* Ag3Sn (space group Pm-3m): DFT (r2SCAN) interband ε2 at 3 eV 9.0, interband ε2 at 5 eV 4.2